Computed values

When interstitial Ni at the Ga core of the 30° Shockley partial in GaAs (space group F-43m) (Burgers vector 1/6⟨112⟩, line along ⟨110⟩, glide plane (111), core structure: glide set, with its core atoms paired along the line, one defect per 16.0 Å of line) is calculated with HSE06 on r²SCAN geometries (remark: the same calculation in r2SCAN missed its lab check in Si), the binding energy to the dislocation (positive = attractive) at a Fermi level 0.42 eV above the VBM is 0.61 eV and the binding energy to the dislocation (positive = attractive) at a Fermi level 1.27 eV above the VBM is 0.55 eV.
We ran r2SCAN on interstitial F at the Lomer edge dislocation in Si (space group Fd-3m) (Burgers vector 1/2⟨110⟩, line along ⟨110⟩, glide plane (001), core structure: 5/7 ring, one defect per 15.4 Å of line) (remark: this method missed its lab check; the crystal between the cell's cores is strongly sheared) and found that its binding energy to the dislocation (positive = attractive) at a Fermi level 0.21 eV above the VBM is 1.16 eV and its binding energy to the dislocation (positive = attractive) at a Fermi level 0.54 eV above the VBM is 1.42 eV.
When interstitial Cl at the 1/2⟨110⟩ edge dislocation in Ir (space group Fm-3m) (Burgers vector 1/2⟨110⟩, line along ⟨112⟩, glide plane (111), one defect per 9.4 Å of line) is calculated with r²SCAN on PBEsol geometries (remark: this method missed its lab check in other metals), the Eb to the dislocation, positive if attractive is 6.79 eV.
When Y on W's site at the 1/2⟨111⟩ screw dislocation in W (space group Im-3m) (Burgers vector 1/2⟨111⟩, line along ⟨111⟩, one defect per 8.2 Å of line) is calculated with RPBE on PBEsol geometries (remark: the same calculation in r2SCAN missed its lab check), the Eb to the dislocation, positive if attractive is 0.46 eV.
We ran HSE06 on r²SCAN geometries on Si on In's site at the P core of the 90° Shockley partial in InP (space group F-43m) (Burgers vector 1/6⟨112⟩, line along ⟨110⟩, glide plane (111), core structure: glide set, with the double-period reconstruction, one defect per 16.7 Å of line) (remark: the same calculation in r2SCAN missed its lab check in Si; includes the potential of a charged line, which depends on the cell) and found that its segregation energy to the dislocation for charge state +1, sign chosen so that positive means attraction is 0.27 eV.
We ran PBEsol on Hf on Mo's site at the 1/2⟨111⟩ 71° mixed dislocation in Mo (space group Im-3m) (Burgers vector 1/2⟨111⟩, line along ⟨111⟩, glide plane (110), one defect per 8.1 Å of line) (remark: the same calculation in r2SCAN missed its lab check in other metals) and found that its Eb to the dislocation, positive if attractive is 0.59 eV.
When interstitial F at the C core of the basal 90° Shockley partial in SiC (space group P63mc) (4H polytype, Burgers vector 1/3⟨1-100⟩, line along ⟨11-20⟩, glide plane (0001), core structure: glide set, with the single-period reconstruction, one defect per 12.3 Å of line) is calculated with dielectric-dependent r²SCAN hybrid on r²SCAN geometries (remark: the same calculation in r2SCAN missed its lab check in Si; the clean core has a lower form, which was corrected for; the core shifts or is rebuilt, so it depends on the defects' spacing), the defect–dislocation binding energy at midgap EF, q = +2 at the core and q = -1 in the bulk, positive for attraction is 2.52 eV.
We ran HSE06 on r²SCAN geometries on Mn on Ga's site at the threading screw (c-type) dislocation in GaN (space group P63mc) (Burgers vector [0001], line along [0001], lowest core structure found, one defect per 10.4 Å of line) (remark: the same calculation in r2SCAN missed its lab check in Si) and found that its defect–dislocation binding energy at midgap EF, q = +1 at the core and q = 0 in the bulk, positive for attraction is 1.76 eV, its segregation energy to the dislocation for charge state +1, sign chosen so that positive means attraction is 2.52 eV, its segregation energy to the dislocation for charge state 0, sign chosen so that positive means attraction is 1.50 eV and its segregation energy to the dislocation for charge state -1, sign chosen so that positive means attraction is 1.05 eV.
We ran PBEsol on Pd on Cu's site at the 1/2⟨110⟩ 60° dislocation in Cu (space group Fm-3m) (Burgers vector 1/2⟨110⟩, line along ⟨110⟩, glide plane (111), one defect per 7.6 Å of line) (remark: the same calculation in r2SCAN missed its lab check) and found that its Eb to the dislocation, positive if attractive is 0.16 eV.
We ran PBEsol on Zn on Rh's site at the 1/2⟨110⟩ edge dislocation in Rh (space group Fm-3m) (Burgers vector 1/2⟨110⟩, line along ⟨112⟩, glide plane (111), one defect per 9.3 Å of line) (remark: the same calculation in r2SCAN missed its lab check in other metals) and found that its Eb to the dislocation, positive if attractive is 0.32 eV.
When Si on Ge's site at the 30° Shockley partial in Ge (space group Fd-3m) (Burgers vector 1/6⟨112⟩, line along ⟨110⟩, glide plane (111), core structure: glide set, with its core atoms paired along the line, one defect per 16.1 Å of line) is calculated with r2SCAN (remark: this method missed its lab check in Si), the binding energy to the dislocation (positive = attractive) at a Fermi level 0.09 eV above the VBM is 0.05 eV and the binding energy to the dislocation (positive = attractive) at a Fermi level 0.23 eV above the VBM is 0.05 eV.
When Ge on Ru's site at the prismatic ⟨a⟩ edge dislocation in Ru (space group P63/mmc) (Burgers vector 1/3⟨11-20⟩, line along [0001], glide plane (1-100), one defect per 8.5 Å of line) is calculated with r²SCAN on PBEsol geometries (remark: this method missed its lab check in other metals), the Eb to the dislocation, positive if attractive is 1.32 eV.
We ran r²SCAN on PBEsol geometries on Si on Al's site at the 1/2⟨110⟩ edge dislocation in Al (space group Fm-3m) (Burgers vector 1/2⟨110⟩, line along ⟨112⟩, glide plane (111), one defect per 9.8 Å of line) (remark: this method missed its lab check) and found that its Eb to the dislocation, positive if attractive is 0.20 eV.
We ran r2SCAN on Si on Al's site at the threading screw (c-type) dislocation in AlN (space group P63mc) (Burgers vector [0001], line along [0001], lowest core structure found, one defect per 10.0 Å of line) (remark: this method missed its lab check in Si) and found that its segregation energy to the dislocation for charge state +1, sign chosen so that positive means attraction is 0.73 eV.
We ran r²SCAN on PBEsol geometries on Mn on Ta's site at the 1/2⟨111⟩ edge dislocation in Ta (space group Im-3m) (Burgers vector 1/2⟨111⟩, line along ⟨112⟩, glide plane (110), one defect per 8.0 Å of line) (remark: this method missed its lab check) and found that its Eb to the dislocation, positive if attractive is 0.71 eV.